First-principles data

Nb3Rh (Fm-3m) / r2SCAN (remark: without LO-TO splitting) / highest phonon wavenumber at q = 0 (without LO–TO splitting): 227 1/cm